First-principles data

[r2SCAN meta-GGA] ordered In0.25Ga0.75P0.75Sb0.25 in Pmm2, neutral In monovacancy (V(In)), 32-atom cell: mean radial displacement of the defect's first coordination shell (positive outward) = -0.303 Å, displacement d_max of the most displaced host atom = 0.541 Å
[r2SCAN meta-GGA] Li2MgGeTe4 in I-4, neutral Ge vacancy, 32-atom cell: mean radial displacement of the defect's first coordination shell (positive outward) = -0.372 Å, displacement d_max of the most displaced host atom = 0.990 Å